First-principles data

compound, space group, system, method, remark, result
Ba2BiO6Ta, R-3, "rhenium on the tantalum site, substitution level 1/4", HSE06 hybrid DFT, -, computed ε(lowest unoccupied) − ε(highest occupied) 1.322 eV; total magnetic moment per cell 2 Bohr magnetons; maximum site-projected spin moment 1.633 Bohr magnetons
Se2Si2TiZr, P4mm, "neutral antisite selenium on the silicon sublattice, 24-atom supercell", BEEF-vdW, -, computed ε(lowest unoccupied) − ε(highest occupied) 0.000 eV
AsGa3PSb, P1, "neutral copper at an interstitial site, 24-atom supercell", HSE06 hybrid DFT, -, computed ε(lowest unoccupied) − ε(highest occupied) 0.000 eV
AlAs6GaIn4, C222, "lead on the indium site (site 1 of 2), substitution level 1/8", HSE06 hybrid DFT, -, computed ε(lowest unoccupied) − ε(highest occupied) 0.000 eV
HgZn7S6Se2, P3m1, "neutral Zn vacancy (site 6 of 7), 48-atom cell", HSE06 hybrid DFT, -, computed ε(lowest unoccupied) − ε(highest occupied) 0.000 eV
ClCuH3N, I213, "neutral antisite nitrogen on the chlorine sublattice, 48-atom supercell", HSE06 hybrid DFT, -, computed ε(lowest unoccupied) − ε(highest occupied) 2.271 eV; total magnetic moment per cell 2 Bohr magnetons; maximum site-projected spin moment 1.104 Bohr magnetons
Ga7AlTe4Se4, P3m1, -, optB86b-vdW, -, computed ε(lowest unoccupied) − ε(highest occupied) 0.171 eV
FeK2NaO3, Cmme, "nitrogen on the oxygen site (next to 1 Fe), substitution level 1/12", mTASK, -, computed ε(lowest unoccupied) − ε(highest occupied) 1.158 eV
TiPdSi, Pnma, "Mn substituting for Ti, 25% Mn", HSE06 hybrid DFT, "doubtful: the moment doesn't fit the electron count, so bands are partly filled on this k-mesh", computed ε(lowest unoccupied) − ε(highest occupied) 0.000 eV; total magnetic moment per cell 3.75 Bohr magnetons; maximum site-projected spin moment 4.155 Bohr magnetons
Cd2Hg8S5Se5, Cm, -, r2SCAN meta-GGA, -, computed ε(lowest unoccupied) − ε(highest occupied) 0.000 eV
ordered Ge0.3125Si0.6875, P3m1, "carbon on the germanium site (site 3 of 5), substitution level 1/20", OFR2, -, computed ε(lowest unoccupied) − ε(highest occupied) 0.000 eV
Cd8SSe3Te4, P3m1, "arsenic on the selenium site (site 2 of 3), substitution level 1/9", DFT-LDA, -, computed ε(lowest unoccupied) − ε(highest occupied) 0.000 eV